{"compound": "Sc5Rh4Cu", "space_group": "P4/mmm", "method": "DFT (r2SCAN)", "3d orbital population per Sc atom (occupied states)": 1.8, "occupied Sc 3d band center relative to the Fermi level [eV]": -2.49, "4d orbital population per Rh atom (occupied states)": 8.4, "occupied Rh 4d band center relative to the Fermi level [eV]": -2.86, "3d orbital population per Cu atom (occupied states)": 9.7, "occupied Cu 3d band center relative to the Fermi level [eV]": -3.26}
{"compound": "ZrTi2NiPd3As4", "space_group": "Pm", "method": "DFT (r2SCAN)", "4d orbital population per Pd atom (occupied states)": 9.1, "occupied Pd 4d band center relative to the Fermi level [eV]": -3.93, "4s orbital population per As atom (occupied states)": 1.6, "occupied As 4s band center relative to the Fermi level [eV]": -12.07, "4p orbital population per As atom (occupied states)": 3.8, "occupied As 4p band center relative to the Fermi level [eV]": -4.20}
{"compound": "K2InCl4F", "space_group": "P4/mmm", "method": "r2SCAN+rVV10", "3p orbital population per K atom (occupied states)": 6.0, "centre of gravity of the occupied K 3p states with respect to the top of the valence band [eV]": -11.35, "5s orbital population per In atom (occupied states)": 0.7, "centre of gravity of the occupied In 5s states with respect to the top of the valence band [eV]": -5.78, "5p orbital population per In atom (occupied states)": 0.8, "centre of gravity of the occupied In 5p states with respect to the top of the valence band [eV]": -2.66}
{"compound": "Y2CBi", "space_group": "P63/mmc", "method": "DFT (r2SCAN)", "4d orbital population per Y atom (occupied states)": 1.9, "2p orbital population per C atom (occupied states)": 3.4, "occupied C 2p band center relative to the Fermi level [eV]": -1.87, "6s orbital population per Bi atom (occupied states)": 1.7, "occupied Bi 6s band center relative to the Fermi level [eV]": -11.05, "6p orbital population per Bi atom (occupied states)": 3.5}
{"compound": "SrAu2Zn2", "space_group": "I4/mmm", "method": "DFT (r2SCAN)", "5d orbital population per Au atom (occupied states)": 9.8, "occupied Au 5d band center relative to the Fermi level [eV]": -4.87, "3d orbital population per Zn atom (occupied states)": 10, "occupied Zn 3d band center relative to the Fermi level [eV]": -7.52}
{"compound": "Cs2KMnF6", "space_group": "I4/mmm", "method": "r2SCAN+U", "2p orbital population per F atom (occupied states)": 5.7, "centre of gravity of the occupied F 2p states with respect to the top of the valence band [eV]": -3.46}
{"compound": "C7H8OS2", "space_group": "Pca21", "method": "r2SCAN+rVV10", "2p orbital population per C atom (occupied states)": 2.9, "centre of gravity of the occupied C 2p states with respect to the top of the valence band [eV]": -4.99, "1s orbital population per H atom (occupied states)": 0.7, "centre of gravity of the occupied H 1s states with respect to the top of the valence band [eV]": -5.52, "2p orbital population per O atom (occupied states)": 4.8, "centre of gravity of the occupied O 2p states with respect to the top of the valence band [eV]": -3.40}
{"compound": "ZrNiRhZn", "space_group": "F-43m", "method": "DFT (r2SCAN)", "4d orbital population per Zr atom (occupied states)": 3.2, "occupied Zr 4d band center relative to the Fermi level [eV]": -2.95, "3d orbital population per Ni atom (occupied states)": 8.9, "occupied Ni 3d band center relative to the Fermi level [eV]": -2.11, "4d orbital population per Rh atom (occupied states)": 8.5, "occupied Rh 4d band center relative to the Fermi level [eV]": -2.96}
{"compound": "Ba3CuRu2O9", "space_group": "C2/m", "method": "r2SCAN+U", "5p orbital population per Ba atom (occupied states)": 5.9, "centre of gravity of the occupied Ba 5p states with respect to the top of the valence band [eV]": -10.87, "3d orbital population per Cu atom (occupied states)": 9.1, "centre of gravity of the occupied Cu 3d states with respect to the top of the valence band [eV]": -4.41, "4d orbital population per Ru atom (occupied states)": 5.6, "centre of gravity of the occupied Ru 4d states with respect to the top of the valence band [eV]": -4.26}
{"compound": "Ba2NiPtO6", "space_group": "Fm-3m", "method": "r2SCAN+U", "2p orbital population per O atom (occupied states)": 5.1, "occupied O 2p band center relative to the Fermi level [eV]": -2.64}
{"compound": "RhSnSb", "space_group": "P21/c", "method": "DFT (r2SCAN)", "5s orbital population per Sb atom (occupied states)": 1.6, "occupied Sb 5s band center relative to the Fermi level [eV]": -9.39, "5p orbital population per Sb atom (occupied states)": 3.2, "occupied Sb 5p band center relative to the Fermi level [eV]": -3.16}
{"compound": "Co2GaGe2", "space_group": "C2/c", "method": "DFT (r2SCAN)", "4s orbital population per Ge atom (occupied states)": 1.4, "occupied Ge 4s band center relative to the Fermi level [eV]": -9.11, "4p orbital population per Ge atom (occupied states)": 2.8, "occupied Ge 4p band center relative to the Fermi level [eV]": -4.24}
{"compound": "Cs2CoFeS4", "space_group": "Fddd", "method": "r2SCAN+rVV10", "5p orbital population per Cs atom (occupied states)": 6.0, "occupied Cs 5p band center relative to the Fermi level [eV]": -8.46, "3d orbital population per Co atom (occupied states)": 7.4, "occupied Co 3d band center relative to the Fermi level [eV]": -3.35, "3d orbital population per Fe atom (occupied states)": 6.2, "occupied Fe 3d band center relative to the Fermi level [eV]": -3.99}
{"compound": "Rb2CaMgBr6", "space_group": "Fm-3m", "method": "r2SCAN+rVV10", "4p orbital population per Rb atom (occupied states)": 6.0, "centre of gravity of the occupied Rb 4p states with respect to the top of the valence band [eV]": -9.45, "4p orbital population per Br atom (occupied states)": 5.8, "centre of gravity of the occupied Br 4p states with respect to the top of the valence band [eV]": -1.33}
{"compound": "CrSb2F", "space_group": "I4/mmm", "method": "DFT (r2SCAN)", "3d orbital population per Cr atom (occupied states)": 4.9, "occupied Cr 3d band center relative to the Fermi level [eV]": -1.89, "5s orbital population per Sb atom (occupied states)": 1.7, "occupied Sb 5s band center relative to the Fermi level [eV]": -9.11, "5p orbital population per Sb atom (occupied states)": 3.0, "occupied Sb 5p band center relative to the Fermi level [eV]": -3.06}
{"compound": "K3EuV2O8", "space_group": "P21/m", "method": "DFT (r2SCAN)", "3p orbital population per K atom (occupied states)": 6.0, "centre of gravity of the occupied K 3p states with respect to the top of the valence band [eV]": -11.58, "5d orbital population per Eu atom (occupied states)": 1.2, "centre of gravity of the occupied Eu 5d states with respect to the top of the valence band [eV]": -2.66, "4f orbital population per Eu atom (occupied states)": 6.2, "centre of gravity of the occupied Eu 4f states with respect to the top of the valence band [eV]": -0.84}